With r2SCAN, we obtain for Zr6SiAs2 [P-62m, hexagonal] a unscreened plasma energy of free electrons of 1.93 eV, a lowest plasmon of 17.92 eV, a plasmonic quality −ε1/ε2 at 633 nm of 0.21, a sunlight absorbed by an opaque piece of 43 %, a daylight through a 10 nm film of 25 % and a width of hyperbolic range of 0.00 eV. Calculations on Ca8Pd2In [C2/m] with r2SCAN yield a unscreened plasma energy of free electrons of 2.54 eV, a least unscreened plasma energy over polarisations of 2.38 eV, a lowest plasmon of 9.33 eV, a plasmonic quality −ε1/ε2 at 633 nm of 0.93, a sunlight absorbed by an opaque piece of 37 % and a daylight through a 10 nm film of 47 %. With r2SCAN, we obtain for Hf3Rh2C2 [I4/mmm, tetragonal] a unscreened plasma energy of free electrons of 3.53 eV, a least unscreened plasma energy over polarisations of 1.01 eV, a lowest plasmon of 16.59 eV, a sunlight absorbed by an opaque piece of 50 %, a daylight through a 10 nm film of 30 % and a width of hyperbolic range of 0.31 eV. With r2SCAN, we obtain for Sr3Ni4Ge4 [I-43m, cubic] a unscreened plasma energy of free electrons of 2.54 eV, a lowest plasmon of 13.95 eV, a plasmonic quality −ε1/ε2 at 633 nm of 0.27, a sunlight absorbed by an opaque piece of 46 %, a daylight through a 10 nm film of 33 % and a mean interband ε2 from 800 to 2500 nm of 35. Calculations on Y3Ag5 [P-62m, hexagonal] with r2SCAN yield a unscreened plasma energy of free electrons of 3.21 eV, a least unscreened plasma energy over polarisations of 2.99 eV, a lowest plasmon of 10.19 eV, a plasmonic quality −ε1/ε2 at 633 nm of 0.26, a sunlight absorbed by an opaque piece of 36 % and a daylight through a 10 nm film of 34 %. With r2SCAN, we obtain for NbV2Ga [P4/mmm, tetragonal] a unscreened plasma energy of free electrons of 2.68 eV, a least unscreened plasma energy over polarisations of 2.36 eV, a lowest plasmon of 19.21 eV, a sunlight absorbed by an opaque piece of 43 %, a daylight through a 10 nm film of 15 % and a width of hyperbolic range of 0.00 eV. With r2SCAN, we obtain for Ag2Au3Sn2 [C2/m, monoclinic] a unscreened plasma energy of free electrons of 6.13 eV, a least unscreened plasma energy over polarisations of 5.62 eV, a lowest plasmon of 9.29 eV, a plasmonic quality −ε1/ε2 at 633 nm of 0.68, a sunlight absorbed by an opaque piece of 26 % and a daylight through a 10 nm film of 20 %. Calculations on CaNi2Si2 [I4/mmm, tetragonal] with r2SCAN yield a unscreened plasma energy of free electrons of 5.51 eV, a lowest plasmon of 16.74 eV, a plasmonic quality −ε1/ε2 at 633 nm of 0.35, a sunlight absorbed by an opaque piece of 38 %, a daylight through a 10 nm film of 45 % and a width of hyperbolic range of 0.00 eV. With r2SCAN, we obtain for Hf2ZrZn [P2/m] a unscreened plasma energy of free electrons of 2.46 eV, a least unscreened plasma energy over polarisations of 1.78 eV, a lowest plasmon of 16.17 eV, a sunlight absorbed by an opaque piece of 41 %, a daylight through a 10 nm film of 19 % and a width of hyperbolic range of 0.00 eV. Calculations on NbMoRhPt [Pmmm, orthorhombic] with r2SCAN yield a unscreened plasma energy of free electrons of 6.49 eV, a least unscreened plasma energy over polarisations of 6.37 eV, a lowest plasmon of 13.00 eV, a sunlight absorbed by an opaque piece of 35 %, a daylight through a 10 nm film of 10 % and a width of hyperbolic range of 0.00 eV. With r2SCAN, we obtain for Ti6Sn2C [Fm-3m, cubic] a unscreened plasma energy of free electrons of 1.47 eV, a lowest plasmon of 17.50 eV, a sunlight absorbed by an opaque piece of 48 %, a daylight through a 10 nm film of 22 % and a mean interband ε2 from 800 to 2500 nm of 37. Calculations on Ir3Zn5 [I4/mmm, tetragonal] with r2SCAN yield a unscreened plasma energy of free electrons of 5.62 eV, a least unscreened plasma energy over polarisations of 4.99 eV, a lowest plasmon of 18.71 eV, a plasmonic quality −ε1/ε2 at 633 nm of 0.39, a sunlight absorbed by an opaque piece of 38 % and a daylight through a 10 nm film of 27 %. With r2SCAN, we obtain for YTaRu2 [Fm-3m, cubic] a unscreened plasma energy of free electrons of 2.69 eV, a lowest plasmon of 13.73 eV, a plasmonic quality −ε1/ε2 at 633 nm of 0.01, a sunlight absorbed by an opaque piece of 42 %, a daylight through a 10 nm film of 24 % and a mean interband ε2 from 800 to 2500 nm of 50. Calculations on SrPt4In6 [I-42m] with r2SCAN yield a unscreened plasma energy of free electrons of 2.54 eV, a least unscreened plasma energy over polarisations of 2.47 eV, a lowest plasmon of 11.56 eV, a sunlight absorbed by an opaque piece of 50 %, a daylight through a 10 nm film of 15 % and a width of hyperbolic range of 0.00 eV. With r2SCAN, we obtain for RaAgF6 [R-3m, rhombohedral] a unscreened plasma energy of free electrons of 1.33 eV, a least unscreened plasma energy over polarisations of 1.15 eV, a lowest plasmon of 0.91 eV, a width of clear window above plasmon of 1.26 eV, a sunlight absorbed by an opaque piece of 84 % and a daylight through a 10 nm film of 84 %. Calculations on Y2Rh12Si7 [P-3, trigonal] with r2SCAN yield a unscreened plasma energy of free electrons of 2.50 eV, a least unscreened plasma energy over polarisations of 2.25 eV, a lowest plasmon of 19.06 eV, a plasmonic quality −ε1/ε2 at 633 nm of 0.11, a sunlight absorbed by an opaque piece of 41 % and a daylight through a 10 nm film of 22 %. With r2SCAN, we obtain for CaMgCu [P-62m, hexagonal] a unscreened plasma energy of free electrons of 4.73 eV, a least unscreened plasma energy over polarisations of 4.54 eV, a lowest plasmon of 10.55 eV, a plasmonic quality −ε1/ε2 at 633 nm of 2.0, a sunlight absorbed by an opaque piece of 22 % and a daylight through a 10 nm film of 45 %. With r2SCAN, we obtain for Sc3IrZn [Cmcm, orthorhombic] a unscreened plasma energy of free electrons of 2.44 eV, a least unscreened plasma energy over polarisations of 1.81 eV, a lowest plasmon of 13.34 eV, a plasmonic quality −ε1/ε2 at 633 nm of 0.29, a sunlight absorbed by an opaque piece of 45 % and a daylight through a 10 nm film of 41 %. With r2SCAN, we obtain for Sc2NiRh3 [R-3m, rhombohedral] a unscreened plasma energy of free electrons of 3.62 eV, a lowest plasmon of 9.77 eV, a plasmonic quality −ε1/ε2 at 633 nm of 0.28, a sunlight absorbed by an opaque piece of 33 %, a daylight through a 10 nm film of 15 % and a width of hyperbolic range of 0.00 eV. With r2SCAN+rVV10, we obtain for Ba3Pd4Bi4 [Pmmm, orthorhombic] a unscreened plasma energy of free electrons of 3.26 eV, a least unscreened plasma energy over polarisations of 2.96 eV, a lowest plasmon of 11.05 eV, a sunlight absorbed by an opaque piece of 56 %, a daylight through a 10 nm film of 39 % and a width of hyperbolic range of 0.00 eV. Calculations on LaPd7Zn5 [Imm2, orthorhombic] with r2SCAN yield a unscreened plasma energy of free electrons of 3.91 eV, a least unscreened plasma energy over polarisations of 3.77 eV, a plasmonic quality −ε1/ε2 at 633 nm of 0.18, a sunlight absorbed by an opaque piece of 37 %, a daylight through a 10 nm film of 26 % and a width of hyperbolic range of 0.00 eV. With r2SCAN, we obtain for CaMgAg4 [F-43m, cubic] a unscreened plasma energy of free electrons of 5.92 eV, a lowest plasmon of 9.07 eV, a plasmonic quality −ε1/ε2 at 633 nm of 2.1, a sunlight absorbed by an opaque piece of 21 %, a daylight through a 10 nm film of 46 % and a mean interband ε2 from 800 to 2500 nm of 30. Calculations on PaSc3Ru3 [R3m] with r2SCAN yield a unscreened plasma energy of free electrons of 1.50 eV, a least unscreened plasma energy over polarisations of 1.41 eV, a lowest plasmon of 13.48 eV, a sunlight absorbed by an opaque piece of 45 %, a daylight through a 10 nm film of 17 % and a width of hyperbolic range of 0.00 eV. With r2SCAN, we obtain for CaScHf2N4 [Imma, orthorhombic] a unscreened plasma energy of free electrons of 4.87 eV, a least unscreened plasma energy over polarisations of 4.67 eV, a lowest plasmon of 1.82 eV, a width of clear window above plasmon of 0.94 eV, a sunlight absorbed by an opaque piece of 51 % and a daylight through a 10 nm film of 93 %.